DFT results

karelianite (V2O3), (10-11) surface plane, film thickness 6.0 Å by DFT (PBEsol) => γ_surf 2.05 J m-2
(100)-oriented Ba2In surface (space group Pnma, no. 62), film thickness 15.7 Å by vdW-DF-cx (remark: doubtful: it includes the strain energy of another functional's geometry) => γ_surf 0.75 J m-2
HoPO4 (space group I41/amd), (110) surface, 7.3 Å film by HSE06 hybrid DFT => calculated VBM–CBM gap 4.68 eV
(100)-oriented Pb4STe3 surface (space group C2/m, no. 12), film thickness 14.5 Å by DFT-LDA => γ_surf 0.52 J m-2
(110)-oriented Mg3RhAg2 surface (space group P4/mmm, no. 123), film thickness 11.2 Å by HSE06 hybrid DFT => average DOS within approximately ±0.2 eV of the Fermi level 0.295 states/eV per atom
PbFe2HfO6 (space group Amm2, no. 38), neutral O_i, relative to the pure elements, supercell of 30 atoms by HSE06 hybrid DFT (remark: not the ground state; doubtful: it includes the strain energy of another functional's geometry) => defect formation energy 0.76 eV
La3AuZn2, (110) film, around 8 angstroms thick, outermost gold swapped out for silver by r2SCAN meta-GGA => WF 3.10 eV
YbMnSb2 (space group P4/nmm, no. 129), neutral Vac_Sb (8-fold site), relative to the pure elements, supercell of 32 atoms by MACE-MPA-0 (machine-learned potential) => defect formation energy 0.82 eV
(110)-oriented SrCaAg surface (space group C2/m, no. 12), film thickness 4.0 Å by DFT (PBEsol) => γ_surf 0.68 J m-2
ZrNb2Mo2, (001) film, ≈9-Å-thick layer, indices in the ordered crystal's lattice basis by HSE06 hybrid DFT => calculated VBM–CBM gap 0.00 eV
Nb3Au2 (space group I4/mmm, no. 139), Pb_Au, 1-in-10 replacement by AM05 (remark: doubtful: it includes the strain energy of another functional's geometry) => energy of substitution 1.08 eV
La2Au2Ga (space group P4/mbm, no. 127) by DFT (PBEsol) => average DOS within approximately ±0.2 eV of the Fermi level 0.717 states/eV per atom, G_H 22.84 GPa, Young's modulus (Voigt–Reuss–Hill average) 62.27 GPa, C11 88.12 GPa, C12 63.11 GPa, C13 69.78 GPa
BaBr2F8 (space group I-4, no. 82), S_F (site 2 of 4), 1-in-32 replacement by DFT-LDA => total spin magnetic moment of the cell 1 μ_B, maximum atom-resolved spin moment 0.609 μ_B
CoCuC8N12 (space group Cmmm, no. 65) by HSEsol (remark: not the ground state; doubtful) => calculated VBM–CBM gap 2.64 eV
LaYInGa, (110) film, about 8 Å thick, with Pb for the outermost In by DFT (PBEsol) => calculated VBM–CBM gap 0.00 eV
Ni2AgSn4 (space group R-3m) by r2SCAN+rVV10 => average DOS within approximately ±0.2 eV of the Fermi level 0.325 states/eV per atom
Ta5Ru6Pt (space group C2/m, no. 12), neutral Vac_Ru (next to 1 Pt, 5 Ru and 7 Ta), relative to the pure elements, supercell of 24 atoms by MS0 (remark: doubtful: it includes the strain energy of another functional's geometry) => defect formation energy 2.35 eV
VMoO5 (space group P4/n, no. 85), In_V, 1-in-4 replacement by LDA+U => total spin magnetic moment of the cell 1.999 μ_B, maximum atom-resolved spin moment 0.970 μ_B
Ga3Al3As5Sb (space group Pm, no. 6), neutral Vac_As (site 5 of 5), relative to the pure elements, supercell of 24 atoms by r2SCAN+rVV10 => defect formation energy 4.09 eV
Ca3TeO6 (space group P2_1/c, no. 14), Cd_Ca (6-fold site), 1-in-12 replacement by r2SCAN meta-GGA => calculated largest E_g near the Fermi energy 3.790 eV, calculated energy separation between the highest filled and lowest empty states 3.790 eV
(111)-oriented L12 TiRh3 surface, film thickness 13.2 Å by optB88-vdW (remark: doubtful: it includes the strain energy of another functional's geometry) => γ_surf 2.41 J m-2
(010)-oriented Ti2Pd3 surface (space group Cmcm, no. 63), film thickness 9.4 Å by r2SCAN meta-GGA (remark: doubtful) => average DOS within approximately ±0.4 eV of the Fermi level 0.881 states/eV per atom
In3GaP4 (space group Pm-3m, no. 221) by optB88-vdW => average DOS within approximately ±0.4 eV of the Fermi level 0.517 states/eV per atom
HfLiAu3Hg (space group Cm, no. 8) by DFT (PBEsol) => volume 17.7 Å³ per atom